{"formula": "InPdTe4", "sg": "P2/m", "xc": "r2SCAN+rVV10", "formation enthalpy [eV per atom]": -0.30}
{"formula": "WNb5Ba4CsO20", "sg": "Pmmm", "xc": "r²SCAN", "formation enthalpy [eV per atom]": -2.98}
{"formula": "BiLa3S6", "sg": "P21/m", "xc": "r²SCAN", "formation enthalpy [eV per atom]": -1.95}
{"formula": "Os3YNaSi3", "sg": "P4/nmm", "xc": "r²SCAN", "formation enthalpy [eV per atom]": -0.39}
{"formula": "W2ZrSrBa2O5N4", "sg": "Cc", "xc": "r2SCAN+rVV10", "formation enthalpy [eV per atom]": -2.24}
{"formula": "ordered Cd0.75Zn0.25Te", "sg": "I-42m", "xc": "r2SCAN+rVV10", "formation enthalpy [eV per atom]": -0.52}
{"formula": "Mn4Li3O8", "sg": "P43212", "xc": "r2SCAN+U", "formation enthalpy [eV per atom]": -2.07}
{"formula": "V4AuBiTm2O16", "sg": "P-4m2", "xc": "r²SCAN", "formation enthalpy [eV per atom]": -2.45}